## initially bare amorphous InGaZnO4, then modified (added HBr: 3.4 per nm²), recoil ejection of Br from the surface, kick along the outward normal to the Br atom, which has 1 Br-In bond to the surface and is outermost, 1.16 nm² cell at 0 K
HSE06 on r2SCAN geometries results
remark: not checked against measurements; a learned potential made the glass
frozen-geometry removal energy E_rem of neutral Br: 3.72 eV

## a-In-Ga-O (cation ratio In:Ga = 1:5), Ga atom (bonded to 5 O; to 4 O without the defect; 3.44 Å from the defect) at interstitial H (charge -1; as a hydroxyl; nearest metals Ga at 2.3 Å, Ga at 2.5 Å, Ga at 2.6 Å, Ga at 2.7 Å and Ga at 2.7 Å)
r2SCAN results
remark: not checked against measurements; a learned potential made the glass; metals trap two of the electrons, and in HSE06 such forms are almost never as stable as charge +1; includes a lasting rearrangement of the glass; without the cell's charged background, about 0.2 eV higher per unit of positive charge; with the core hole its sign may differ
initial-state chemical shift of the Ga 1s binding energy from its mean in the defect-free film: 0.03 eV
initial-state contribution to the Ga 1s binding energy shift, referenced to the same atom with no defect present: 0.04 eV

## β-silicon nitride, Pb at the Si position (Pb_Si), charge -1, spin 1/2, about Cs symmetry, nucleus: Pb with 4 N at 2.12 to 2.15 Å, part of the defect and with the most spin
PBEsol on HSE06 geometries results
remark: this charge is never the stable one
Voronoi spin population of the atom: 0.274 electrons

## magnesium oxide, complex of Ti at the Mg position and Na at the Mg position (Ti_Mg–Na_Mg), charge-state-specific ground-state geometry
r2SCAN results
remark: the supercell may bias an open shell's anisotropy; not checked against measurements
biaxial strain coefficient of the defect formation energy ((001) plane, tensile positive), lowest value over all orientations, charge state 0: -104 meV/%
max. slope of formation energy vs. (001) biaxial tensile strain across orientational variants of the defect, charge 0: -67 meV/%
lowest slope of formation energy vs. tensile strain among defect orientations, uniaxial stress along [110], charge 0: -50 meV/%
highest slope of formation energy vs. tensile strain among defect orientations, uniaxial stress along [110], charge 0: -31 meV/%

## amorphous indium gallium zinc oxide with an atomic ratio of In:Ga:Zn = 4:1:1, In atom (with a share of the trapped electrons; neighbours O at 2.09, 2.13 and 2.16 Å; nearest metal In at 2.85 Å; 2.69 Å from the defect) at interstitial H (charge -1; as a hydroxyl; nearest metals Ga at 2.4 Å, In at 2.7 Å, In at 2.7 Å, In at 2.9 Å and In at 3.1 Å)
r2SCAN results
remark: not checked against measurements; a learned potential made the glass; metals trap two of the electrons, and in HSE06 such forms are almost never as stable as charge +1; includes a lasting rearrangement of the glass; without the cell's charged background, about 0.2 eV higher per unit of positive charge; with the core hole its sign may differ
initial-state chemical shift of the In 1s binding energy from its mean in the defect-free film: 1.06 eV
initial-state contribution to the In 1s binding energy shift, referenced to the same atom with no defect present: 0.86 eV

## iridium oxide (P4_2/mnm), diffusion of interstitial Cl, at the energy minimum Cl displaces one O atom and sits on its lattice site
PBEsol on rescaled r2SCAN geometries results
remark: not checked against measurements; an unconverged hop may be higher; a lower path may have been missed; reaching this path from the most stable site may cost more
classical energy barrier to three-dimensional migration (no ZPE): 0.74 eV
energy barrier to diffusion in 3D with zero-point vibrational energy from r2SCAN: 0.73 eV

## diffusion of the N vacancy along the Σ7 (21-30) twin boundary in WC-type TaN
PBEsol results
remark: not checked against measurements
segregation energy relative to the same defect in bulk TaN (negative = favourable): -2.81 eV

## titanium disilicide (Cmcm), La at the Ti position (La_Ti), Δμi ≤ 0 and vacancy E_f ≥ 0 as the only bounds on the rich limits, no limits from other compounds
optB86b-vdW on r2SCAN geometries results
remark: not checked against measurements
defect formation energy of dissolved La, Ti-rich chemical potentials, bulk La reference: 3.05 eV
defect formation energy of dissolved La, Si-rich chemical potentials, bulk La reference: 1.36 eV